Calculated properties

## ordered NiIrGe$_{0.5}$Si$_{0.5}$ in P4/mmm
PBEsol results
ΔE$_{f}$: -0.26 eV/atom